When a neutral scandium-on-gallium antisite defect (Sc_{Ga}) (4-fold site) in tetragonal Ga₃Au₄ScSr₂ in P-4m2, no. 115 (30-atom cell) is calculated with DFT (r2SCAN), the density of states within about 0.4 eV of the Fermi level is 0.573 states/eV per atom.
When aluminum substituting for indium (Al_{In}) in monoclinic InRhLa₄ in C2/c, no. 15 (1 in 4) is calculated with DFT (r2SCAN), the density of states within about 0.4 eV of the Fermi level is 0.953 states/eV per atom.
We ran DFT-PBEsol on orthorhombic Ga₅Pd₂Sr in Immm, no. 71 and found that its density of states within about 0.4 eV of the Fermi level is 0.318 states/eV per atom.
We ran DFT (r2SCAN) on a neutral hafnium monovacancy (v_{Hf}) in cubic ordered Hf₀.₅Zr₀.₅V₂ in F-43m, no. 216 (24-atom cell) and found that its density of states within about 0.4 eV of the Fermi level is 1.362 states/eV per atom.